BaNiAl4 in Cmcm by r2SCAN meta-GGA → second-order elastic constant C44 52.1 GPa, second-order elastic constant C55 64.5 GPa, second-order elastic constant C66 50.4 GPa